Simulation summary

When AlGaGeO₅ (Cmc2₁) is calculated with r²SCAN, the enthalpy of mixing ΔH_mix from the Cmcm end members Ga₂GeO₅ and Al₂GeO₅ is 5.74 meV atom⁻¹.
We ran DFT-LDA on AlGa₃Ge₂O₁₀ (Cm) (remark: doubtful: it includes the strain energy of another functional's geometry) and found that its enthalpy of mixing ΔH_mix from the Cmcm end members Ga₂GeO₅ and Al₂GeO₅ is 4.36 meV atom⁻¹.